According to r²SCAN, ordered Sn1.5Ge1.5N4 (C2, No. 5) has a lattice parameter a of 10.03 angstrom, a cell length b of 7.192 angstrom and a lattice parameter c of 7.012 angstrom. At the PET-OMAD-S (machine-learned potential) level, Hg5STe4 (Imm2) shows a lowest optical phonon frequency at Γ (imaginary shown as negative) of 12.96 cm⁻¹. According to GFN1-xTB (tight binding), As substituting for S (next to 3 Nb) in NbWS2Se2 (P3m1) (1 in 8) has a D(E) averaged from about 0.4 eV below to about 0.4 eV above EF of 0.608 states/eV per atom. At the PBEsol level, ordered AlP0.8As0.2 (Imm2, No. 44) shows a formation energy from the elements of -0.55 eV per atom.